Task: estimate the v2-sregTM result for Pt8Zr [I4/mmm].
Answer: density of states within about 0.2 eV of the Fermi level 0.921 states/eV per atom

Q: What does LDA give for Cu2NiSn [R3m] (pressurized to 5 GPa)?
A: The density of states within about 0.2 eV of the Fermi level is 0.408 states/eV per atom.

Q: What does BLYP give for AuNi2Sn4 [R-3m] (pressurized to 4 GPa)?
A: The density of states within about 0.2 eV of the Fermi level is 0.366 states/eV per atom.

Q: What does PBEsol give for BOs6Si2 [P-62m] (using the Fe6BSi2 cell parameters)?
A: The density of states within about 0.2 eV of the Fermi level is 0.556 states/eV per atom, the elastic constant C11 is 901.8 GPa, the elastic constant C12 is 789.1 GPa, the elastic constant C13 is 777.0 GPa, the elastic constant C33 is 514.7 GPa and the elastic constant C44 is 382.4 GPa.

Q: What does r²SCAN+rVV10 give for Mo2Nb3Ti2 [R-3m] (using the Nb3W2Mo2 cell parameters)?
A: The density of states within about 0.2 eV of the Fermi level is 1.085 states/eV per atom.

Task: estimate the r²SCAN result for η-AuSn4 [Ccce].
Answer: density of states within about 0.2 eV of the Fermi level 0.405 states/eV per atom

Task: estimate the r²SCAN result for Co3Ru [P4/mmm] (using the FeCo3 cell parameters).
Answer: density of states within about 0.2 eV of the Fermi level 0.917 states/eV per atom, spin polarisation near the Fermi level -42.86 % and largest spin moment on one atom 2.128 μB

Q: What does N12 give for CaLaPt2Si4 [Amm2]?
A: The density of states within about 0.2 eV of the Fermi level is 0.383 states/eV per atom.

Q: What does PBEsol+SOC give for Al2Ir2MnNiZr2 [P-4m2]?
A: The density of states within about 0.2 eV of the Fermi level is 0.531 states/eV per atom.

Q: What does r²SCAN-L give for HI [Fm-3m] (pressurized to 1.5 GPa)?
A: The density of states within about 0.2 eV of the Fermi level is 0.573 states/eV per atom and the mean Fermi velocity is 5.031 10⁵ m/s.

Task: estimate the r²SCAN+D3(BJ) result for 1T-PtSe2 [P-3m1] (+0.5% uniaxial strain along [11-20]).
Answer: density of states within about 0.2 eV of the Fermi level 0.166 states/eV per atom, mean Fermi velocity 3.480 10⁵ m/s, energy relative to the unstrained cell 0.249 meV/atom and uniaxial stress, positive in tension 0.622 GPa

Q: What does PBEsol give for GeRu2 [P63/mmc] (using the Co2Ge cell parameters)?
A: The density of states within about 0.2 eV of the Fermi level is 1.049 states/eV per atom.

Q: What does mBEEF give for Se6VW2 [Cm]?
A: The density of states within about 0.2 eV of the Fermi level is 0.440 states/eV per atom.

Q: What does HSE06 give for AsCoCu [P4/nmm] (remark: doubtful: the cells may be in different spin or electronic states, so their differences needn't come from the stated change)?
A: The density of states within about 0.2 eV of the Fermi level is 0.199 states/eV per atom.

Task: estimate the HSE06 result for NiRh2Ru7 [P3m1].
Answer: density of states within about 0.2 eV of the Fermi level 0.705 states/eV per atom

Q: What does r²SCAN+rVV10 give for Mo2Se6V [C2/m]?
A: The density of states within about 0.2 eV of the Fermi level is 0.405 states/eV per atom, the spin polarisation near the Fermi level is 44.16 % and the largest spin moment on one atom is 1.064 μB.

Task: estimate the HSE06 result for BaNiPb2 [Cmcm] (uniaxial [100] strain of +1%, laterally clamped).
Answer: density of states within about 0.2 eV of the Fermi level 0.516 states/eV per atom, energy relative to the unstrained cell 0.647 meV/atom and uniaxial stress, positive in tension 0.687 GPa

Task: estimate the AM05 result for AgAlLaY [P4mm].
Answer: density of states within about 0.2 eV of the Fermi level 0.764 states/eV per atom and mean Fermi velocity 2.961 10⁵ m/s

Task: estimate the PBEsol result for ordered Ta0.5Nb1.5PtSi2 [Cm] (using the TaNb3Ni2Si4 cell parameters).
Answer: density of states within about 0.2 eV of the Fermi level 0.300 states/eV per atom

Q: What does r²SCAN give for Ag3CuLaSi2 [Amm2]?
A: The density of states within about 0.2 eV of the Fermi level is 0.323 states/eV per atom.

Q: What does HSE06 give for Al2Co [I4/mmm] (using the RuAl2 cell parameters)?
A: The density of states within about 0.2 eV of the Fermi level is 0.081 states/eV per atom, the spin polarisation near the Fermi level is 100 % and the largest spin moment on one atom is 1.355 μB.

Q: What does r²SCAN give for WC-type BRu (uniaxial strain ∥ [11-20]: +0.8%)?
A: The density of states within about 0.2 eV of the Fermi level is 0.266 states/eV per atom, the mean Fermi velocity is 6.912 10⁵ m/s, the energy relative to the unstrained cell is 0.912 meV/atom and the uniaxial stress, positive in tension is 3.642 GPa.

Task: estimate the MS-PBEl result for Ni3CuAl2 [P3m1] (+2.4% biaxial strain in the (11-20) plane, other dimensions held).
Answer: density of states within about 0.2 eV of the Fermi level 0.749 states/eV per atom

Task: estimate the HSE06 result for Au2In2Sn3 [I4/mmm].
Answer: density of states within about 0.2 eV of the Fermi level 0.325 states/eV per atom